First-principles data

1. PbAs2O6 (space group #162): an optimally tuned hybrid with spin-orbit coupling computed E_gap 4.3 eV
2. TaSb3O7 (space group P21): HSE06 with spin-orbit coupling where it matters, at 300 K electron density-of-states effective mass (HSE06) 0.79 m_e
3. TlScZrSe5 (space group #63): HSE06 with spin-orbit coupling computed E_gap 1.2 eV
4. pseudobrookite-type Al2TiO5: r2SCAN volumetric mass density 3.73 g cm⁻³, energy above the convex hull of competing phases 23 meV atom⁻¹, cohesive energy per atom 6.55 eV atom⁻¹ [measured: density 3.702 g/cm³]